With r2SCAN, we obtain for ZrGaAl in Pnma a Zr-site V$_{zz}$ of -3.33 ×10²¹ V/m², a η$_{Q}$(Zr) of 0.51, a Zr quadrupolar coupling magnitude of 14.2 MHz, a maximum zirconium nuclear quadrupole resonance (NQR) frequency of 4.06 MHz, a Ga-site V$_{zz}$ of 6.37 ×10²¹ V/m² and a η$_{Q}$(Ga) of 0.08.
Calculations on Cu5SeS2 in I4/mmm with r2SCAN+rVV10 yield a Se-site V$_{zz}$ of -5.20 ×10²¹ V/m² and a η$_{Q}$(Se) of 0.00.
Calculations on AgPdTe4 in P2/m with r2SCAN+rVV10 yield an Ag-site V$_{zz}$ of -5.00 ×10²¹ V/m², a η$_{Q}$(Ag) of 0.09, a Pd-site V$_{zz}$ of -3.23 ×10²¹ V/m², a η$_{Q}$(Pd) of 0.35, a Pd quadrupolar coupling magnitude of 51.6 MHz and a maximum palladium nuclear quadrupole resonance (NQR) frequency of 15.1 MHz.
With r2SCAN, we obtain for Cu1 K1 Na4 O2 Se1 in No. 123 an O-site V$_{zz}$ of 3.69 ×10²¹ V/m², a η$_{Q}$(O) of 0.00, an O quadrupolar coupling magnitude of 2.28 MHz, a maximum oxygen nuclear quadrupole resonance (NQR) frequency of 0.685 MHz, a Se-site V$_{zz}$ of 9.86 ×10²¹ V/m² and a η$_{Q}$(Se) of 0.00.
With r2SCAN+rVV10, we obtain for Cl1 H2 O2 Yb1 in No. 11 a Cl-site V$_{zz}$ of -4.98 ×10²¹ V/m², a η$_{Q}$(Cl) of 0.48, a Cl quadrupolar coupling magnitude of 9.83 MHz and a maximum chlorine nuclear quadrupole resonance (NQR) frequency of 5.10 MHz.
Calculations on In1 Ti1 in No. 62 with r2SCAN yield a Ti-site V$_{zz}$ of -1.03 ×10²¹ V/m², a η$_{Q}$(Ti) of 0.97, a Ti quadrupolar coupling magnitude of 6.16 MHz, a maximum titanium nuclear quadrupole resonance (NQR) frequency of 1.18 MHz, an In-site V$_{zz}$ of 9.43 ×10²¹ V/m² and a η$_{Q}$(In) of 0.68.
With r2SCAN, we obtain for Fe2 Rh5 Zn1 in No. 139 a Fe-site V$_{zz}$ of -0.82 ×10²¹ V/m², a η$_{Q}$(Fe) of 0.51, a Zn-site V$_{zz}$ of 0.34 ×10²¹ V/m², a η$_{Q}$(Zn) of 0.50, a Zn quadrupolar coupling magnitude of 1.00 MHz and a maximum zinc nuclear quadrupole resonance (NQR) frequency of 0.288 MHz.
Calculations on Ag1 Ir1 N1 Sr2 in No. 123 with r2SCAN yield a N-site V$_{zz}$ of -4.13 ×10²¹ V/m², a η$_{Q}$(N) of 0.00, a N quadrupolar coupling magnitude of 2.04 MHz and a maximum nitrogen nuclear quadrupole resonance (NQR) frequency of 1.53 MHz.
With r2SCAN, we obtain for Ba2 Ir1 Pd1 Zn6 in No. 225 a Ba-site V$_{zz}$ of 0.00 ×10²¹ V/m², an Ir-site V$_{zz}$ of 0.00 ×10²¹ V/m², a Pd-site V$_{zz}$ of 0.00 ×10²¹ V/m², a Zn-site V$_{zz}$ of -13.8 ×10²¹ V/m², a η$_{Q}$(Zn) of 0.00 and a Zn quadrupolar coupling magnitude of 40.8 MHz.
Calculations on La2YIr4Ge3 in P-4m2 with r2SCAN yield a La-site V$_{zz}$ of 7.67 ×10²¹ V/m², a η$_{Q}$(La) of 0.69, a La quadrupolar coupling magnitude of 38.2 MHz, a maximum lanthanum nuclear quadrupole resonance (NQR) frequency of 7.78 MHz, an Y-site V$_{zz}$ of 5.82 ×10²¹ V/m² and a η$_{Q}$(Y) of 0.00.
With r2SCAN+rVV10, we obtain for Ag1 Cl4 K1 Na2 in No. 63 a K-site V$_{zz}$ of -0.67 ×10²¹ V/m², a η$_{Q}$(K) of 0.08, a K quadrupolar coupling magnitude of 0.982 MHz, a maximum potassium nuclear quadrupole resonance (NQR) frequency of 0.492 MHz, a Na-site V$_{zz}$ of 0.55 ×10²¹ V/m² and a η$_{Q}$(Na) of 0.21.
Calculations on BaSr2(BO3)2 in C2/m with r2SCAN yield a Ba-site V$_{zz}$ of -26.3 ×10²¹ V/m², a η$_{Q}$(Ba) of 0.46, a Ba quadrupolar coupling magnitude of 150 MHz, a maximum barium nuclear quadrupole resonance (NQR) frequency of 77.6 MHz, a Sr-site V$_{zz}$ of 6.28 ×10²¹ V/m² and a η$_{Q}$(Sr) of 0.02.
With r2SCAN, we obtain for La1 Pt2 Sr1 Zn2 in No. 164 a Sr-site V$_{zz}$ of -4.27 ×10²¹ V/m², a η$_{Q}$(Sr) of 0.00, a Sr quadrupolar coupling magnitude of 31.5 MHz, a maximum strontium nuclear quadrupole resonance (NQR) frequency of 5.25 MHz, a La-site V$_{zz}$ of -4.34 ×10²¹ V/m² and a η$_{Q}$(La) of 0.00.
With r2SCAN, we obtain for Fe1 Ni2 Zn1 in No. 65 a Fe-site V$_{zz}$ of 0.30 ×10²¹ V/m², a η$_{Q}$(Fe) of 0.01, a Ni-site V$_{zz}$ of -3.28 ×10²¹ V/m², a η$_{Q}$(Ni) of 0.59, a Ni quadrupolar coupling magnitude of 12.9 MHz and a maximum nickel nuclear quadrupole resonance (NQR) frequency of 6.79 MHz.
With r2SCAN, we obtain for La1 Pt1 Rh1 Y1 in No. 38 a La-site V$_{zz}$ of 8.80 ×10²¹ V/m², a η$_{Q}$(La) of 0.30, a La quadrupolar coupling magnitude of 43.8 MHz, a maximum lanthanum nuclear quadrupole resonance (NQR) frequency of 9.31 MHz, an Y-site V$_{zz}$ of -1.54 ×10²¹ V/m² and a η$_{Q}$(Y) of 0.73.
Calculations on Ag1 S1 Te1 Y1 in No. 4 with r2SCAN+rVV10 yield a S-site V$_{zz}$ of 4.95 ×10²¹ V/m², a η$_{Q}$(S) of 0.36, a S quadrupolar coupling magnitude of 8.31 MHz and a maximum sulfur nuclear quadrupole resonance (NQR) frequency of 4.24 MHz.
With r2SCAN, we obtain for Nb7 V1 in No. 139 a V-site V$_{zz}$ of 0.90 ×10²¹ V/m², a η$_{Q}$(V) of 0.06, a V quadrupolar coupling magnitude of 1.14 MHz and a maximum vanadium nuclear quadrupole resonance (NQR) frequency of 0.243 MHz.
Calculations on Cu3 Fe4 O12 Yb1 in No. 204 with r2SCAN+U yield an O-site V$_{zz}$ of 8.32 ×10²¹ V/m², a η$_{Q}$(O) of 0.98, an O quadrupolar coupling magnitude of 5.15 MHz and a maximum oxygen nuclear quadrupole resonance (NQR) frequency of 1.37 MHz.
With r2SCAN, we obtain for Sc8Ag2In in C2/m an Ag-site V$_{zz}$ of 5.52 ×10²¹ V/m², a η$_{Q}$(Ag) of 0.95, an In-site V$_{zz}$ of -3.21 ×10²¹ V/m², a η$_{Q}$(In) of 0.98, an In quadrupolar coupling magnitude of 60.0 MHz and a maximum indium nuclear quadrupole resonance (NQR) frequency of 9.16 MHz.
With r2SCAN, we obtain for Cu2C5NH4SBr in Pc a N-site V$_{zz}$ of -6.06 ×10²¹ V/m², a η$_{Q}$(N) of 0.06, a N quadrupolar coupling magnitude of 3.00 MHz, a maximum nitrogen nuclear quadrupole resonance (NQR) frequency of 2.29 MHz, a S-site V$_{zz}$ of 17.0 ×10²¹ V/m² and a η$_{Q}$(S) of 0.39.
Calculations on Fe4 Ni7 Pd1 in No. 2 with r2SCAN yield a Pd-site V$_{zz}$ of 1.49 ×10²¹ V/m², a η$_{Q}$(Pd) of 0.68, a Pd quadrupolar coupling magnitude of 23.7 MHz and a maximum palladium nuclear quadrupole resonance (NQR) frequency of 6.62 MHz.
With r2SCAN, we obtain for Zr10Al6O in P-31m an Al-site V$_{zz}$ of 1.50 ×10²¹ V/m², a η$_{Q}$(Al) of 0.21, an Al quadrupolar coupling magnitude of 5.32 MHz, a maximum aluminum nuclear quadrupole resonance (NQR) frequency of 1.58 MHz, an O-site V$_{zz}$ of 0.65 ×10²¹ V/m² and a η$_{Q}$(O) of 0.00.
Calculations on zirconium disulfide (ZrS$_{2}$) in No. 186 with r2SCAN+rVV10 yield a Zr-site V$_{zz}$ of -0.46 ×10²¹ V/m², a η$_{Q}$(Zr) of 0.00, a Zr quadrupolar coupling magnitude of 1.94 MHz and a maximum zirconium nuclear quadrupole resonance (NQR) frequency of 0.583 MHz.
With r2SCAN, we obtain for stannite Cu2HgSnSe4 in I-42m a Cu-site V$_{zz}$ of -0.66 ×10²¹ V/m², a η$_{Q}$(Cu) of 0.00, a Cu quadrupolar coupling magnitude of 3.53 MHz, a maximum copper nuclear quadrupole resonance (NQR) frequency of 1.76 MHz, a Sn-site V$_{zz}$ of -2.22 ×10²¹ V/m² and a η$_{Q}$(Sn) of 0.00.
With r2SCAN, we obtain for B4 Ga1 Na3 O9 in No. 11 a Ga-site V$_{zz}$ of 3.06 ×10²¹ V/m², a η$_{Q}$(Ga) of 0.83, a Ga quadrupolar coupling magnitude of 12.6 MHz and a maximum gallium nuclear quadrupole resonance (NQR) frequency of 7.01 MHz.
With r2SCAN, we obtain for BaPt2 in P6/mmm a Ba-site V$_{zz}$ of -12.7 ×10²¹ V/m², a η$_{Q}$(Ba) of 0.00, a Ba quadrupolar coupling magnitude of 72.8 MHz and a maximum barium nuclear quadrupole resonance (NQR) frequency of 36.4 MHz.
Calculations on H4 K6 S1 in No. 63 with r2SCAN+rVV10 yield a S-site V$_{zz}$ of -4.08 ×10²¹ V/m², a η$_{Q}$(S) of 0.11, a S quadrupolar coupling magnitude of 6.85 MHz and a maximum sulfur nuclear quadrupole resonance (NQR) frequency of 3.43 MHz.
With r2SCAN, we obtain for Rh3In2S2 in R-3m a Rh-site V$_{zz}$ of -0.89 ×10²¹ V/m², a η$_{Q}$(Rh) of 0.70, a S-site V$_{zz}$ of -3.90 ×10²¹ V/m², a η$_{Q}$(S) of 0.00, a S quadrupolar coupling magnitude of 6.54 MHz and a maximum sulfur nuclear quadrupole resonance (NQR) frequency of 3.27 MHz.
With r2SCAN, we obtain for Cu8 Mg1 in No. 139 a Mg-site V$_{zz}$ of -0.24 ×10²¹ V/m², a η$_{Q}$(Mg) of 0.00, a Mg quadrupolar coupling magnitude of 1.15 MHz and a maximum magnesium nuclear quadrupole resonance (NQR) frequency of 0.345 MHz.
With r2SCAN, we obtain for Co1 Ru7 in No. 187 a Co-site V$_{zz}$ of -1.29 ×10²¹ V/m², a η$_{Q}$(Co) of 0.20, a Co quadrupolar coupling magnitude of 13.1 MHz and a maximum cobalt nuclear quadrupole resonance (NQR) frequency of 2.80 MHz.
With r2SCAN, we obtain for Li1 Ni1 S5 U2 in No. 36 a Li-site V$_{zz}$ of -0.04 ×10²¹ V/m², a Ni-site V$_{zz}$ of 5.46 ×10²¹ V/m², a η$_{Q}$(Ni) of 0.56, a Ni quadrupolar coupling magnitude of 21.4 MHz and a maximum nickel nuclear quadrupole resonance (NQR) frequency of 11.2 MHz.
Calculations on Mo1 S7 Se1 Ta3 in No. 160 with r2SCAN+rVV10 yield a Mo-site V$_{zz}$ of -7.71 ×10²¹ V/m², a η$_{Q}$(Mo) of 0.00, a Mo quadrupolar coupling magnitude of 4.10 MHz, a maximum molybdenum nuclear quadrupole resonance (NQR) frequency of 1.23 MHz, a Se-site V$_{zz}$ of -11.6 ×10²¹ V/m² and a η$_{Q}$(Se) of 0.00.